DFT results

[r2SCAN meta-GGA] CsKMnO3 (space group Cmcm): net spin moment = 0.0 Bohr magnetons per atom
[r2SCAN meta-GGA] Heusler CoCu2Sn, at a pressure of 4 GPa (remark: doubtful: the cells may be in different spin or electronic states, so their differences needn't come from the stated change): net spin moment = 0.4 Bohr magnetons per atom
[DFT (PBEsol)] Fe-Co compound FeCo (space group R-3m, No. 166), same cell size and shape as FePd: net spin moment = 2.3 Bohr magnetons per atom; vs experimental value: unstrained FeCo (ordered CsCl type, Pm-3m): saturation moment per atom = 2.5 μB (298 K, atomically ordered, approximate value)
[PW91] Li2NiZrO4 (lithium nickel zirconium oxide) (space group C2/m, No. 12), uniaxially strained by -1.6% along [010]: net spin moment = 0.2 Bohr magnetons per atom
[HSE03] barium iron niobate (Ba2FeNbO6) (space group P4/mmm, No. 123) (remark: not the ground state): net spin moment = 0.5 Bohr magnetons per atom
[HSE06 hybrid DFT] orthorhombic lutetium chromite (remark: not the ground state): net spin moment = 0.6 Bohr magnetons per atom
[DFT (PBE)] Cr-Au compound CrAu4 (space group I4/m, No. 87), AFM, alternating (001) planes: net spin moment = 0.0 Bohr magnetons per atom
[PBEsol0] NdOCl (space group Cmme): net spin moment = 0.0 Bohr magnetons per atom
[DFT (PBE)] Mn2Ir2SnSi (manganese iridium tin silicide) (space group Pmn2_1, No. 31): net spin moment = 1.3 Bohr magnetons per atom
[LAK] Mn2AlP (manganese aluminum phosphide) (space group P2_1, No. 4): net spin moment = 1.0 Bohr magnetons per atom
[DFT (PBE)] V11ReB8 (vanadium rhenium boride) (space group P2/m, No. 10): net spin moment = 0.0 Bohr magnetons per atom
[r2SCAN meta-GGA] YV2O6 (yttrium vanadium oxide) (space group C2, No. 5): net spin moment = 0.1 Bohr magnetons per atom
[r2SCAN+rVV10] Bi2RuFeO6 (bismuth ruthenium iron oxide) (space group C2/m, No. 12): net spin moment = 0.6 Bohr magnetons per atom
[LAK] barium iron tantalate (Ba2FeTaO6) (space group P4/mmm, No. 123), [001], [110] shear strain component = +4.5%: net spin moment = 0.5 Bohr magnetons per atom
[DFT (PBEsol)] Ce-Al-Sn compound CeAlSn (space group I4_1md, No. 109), (001) plane strained biaxially by -1.6%: net spin moment = 0.3 Bohr magnetons per atom
[rSCAN] Hf2TiVO8 (hafnium titanium vanadium oxide) (space group P2/m, No. 10): net spin moment = 0.1 Bohr magnetons per atom